Simulation summary

crystal  space group  theory  computed energy band gap [eV]
K$_8$PdTa$_7$O$_{23}$F  P4mm, no. 99  r2SCANh  1.4